Simulation summary

Formula; System; Method; Remark; Charge state with the lowest formation energy at every Fermi level in the Si0.5Ge0.5 gap [e]
interstitial O near the SiO2/Si0.5Ge0.5(001) interface, with Si0.5Ge0.5 strained to match Si; 0.8 Å into Si0.5Ge0.5 from interface 2, Si coordination 2 (charge 0) and 2 (charge -2); hybrid DFT (HSE06); "one site in one model; shallow levels aren't counted; the defect moves or rebonds away from this site"; 0.00